Task: estimate the PBEsol result for a (100) thin film of Sc1 Sn1 Sr1 (slab thickness of about 7 Å, indexed in the ordered cell, Sc atoms nearest the surface replaced with Mn).
Answer: mean distance to the nearest neighbour 2.976 Å, height between the outermost atoms 4.650 Å and distance from a replaced site to the nearest atom of the rest of the film 2.795 Å

Task: estimate the r2SCAN result for the (100) face of Fe1 Ir2 Rh1 (I4̄m2) (d_slab = 5.6 Å).
Answer: mean distance to the nearest neighbour 2.603 Å, distance between the film's outermost nuclei 3.745 Å and shortest distance between two atoms 2.561 Å